Simulation summary

| formula | symmetry | case | method | remark | result |
|---|---|---|---|---|---|
| Fe–Tc pair (neutral atoms, isolated) | - | spin-polarized (unrestricted), lowest state found | scalar-relativistic r²SCAN | - | twice the total spin projection (2S_z) at 1.3 Å 3; twice the total spin projection (2S_z) at 1.4 Å 1; twice the total spin projection (2S_z) at 1.5 Å 1; twice the total spin projection (2S_z) at 1.6 Å 3; twice the total spin projection (2S_z) at 2 Å 7 |
| beta-gallium(III) oxide | - | defect pair of a native oxygen interstitial and a silicon-for-gallium substitution (O_i–Si_Ga), charge state -1, at the Ga site coordinated by 4 O at 1.84–1.87 Å | r2SCAN | - | net Bader charge of one oxygen atom located 0.8 Å from the centre of the defect -1.45 e; net Bader charge of one oxygen atom located 1.8 Å from the centre of the defect -1.46 e; average Bader charge of 2 O atoms 1.9 Å from the defect center -1.46 e; net Bader charge of one gallium atom located 2.2 Å from the centre of the defect 1.95 e; net Bader charge of one gallium atom located 2.3 Å from the centre of the defect 1.98 e; net Bader charge of one oxygen atom located 2.6 Å from the centre of the defect -1.43 e |
| Dy2O3 | Ia-3 | interstitial Li | DD-RSH-CAM | a lower state may be missing; the carriers may be the host's own; the host's gap may be too wide; this method missed its lab check; 4f levels left out | (+/0) thermodynamic transition level above the valence band edge 5.92 eV; (+/0) thermodynamic transition level below the conduction band edge 0.81 eV |
| dissociation of adsorbed AlH(CH3)2Cl into adsorbed AlH(CH3)Cl and CH3 on the Al-terminated Al3Ta(110) surface | - | - | harmonic transition-state theory on RPBE//rev-vdW-DF2 | - | decadic logarithm of the forward rate coefficient in s⁻¹ at 200 °C 1.7; decadic logarithm of the forward rate coefficient in s⁻¹ at 300 °C 3.3; decadic logarithm of the forward rate coefficient in s⁻¹ at 400 °C 4.5; log10(k_rev/s⁻¹) at 300 °C, per site at unit coverages 1.4 |